Calculated properties

| formula | space group | functional | result |
|---|---|---|---|
| NiAu3Zn | Cmcm | DFT-r2SCAN | Ni-site Vzz -1.62 ×10²¹ V/m²; asymmetry parameter of the electric field gradient at Ni 0.11; absolute value of the nuclear quadrupole coupling constant of nickel 6.36 MHz; highest zero-field quadrupole resonance frequency of the Ni nuclei 3.18 MHz; Zn-site Vzz -0.18 ×10²¹ V/m²; asymmetry parameter of the electric field gradient at Zn 0.70 |
| Ca3MgGa | Cmcm | DFT-r2SCAN | Mg-site Vzz -0.35 ×10²¹ V/m²; asymmetry parameter of the electric field gradient at Mg 0.02; absolute value of the nuclear quadrupole coupling constant of magnesium 1.69 MHz; highest zero-field quadrupole resonance frequency of the Mg nuclei 0.507 MHz; Ga-site Vzz 0.82 ×10²¹ V/m²; asymmetry parameter of the electric field gradient at Ga 0.03 |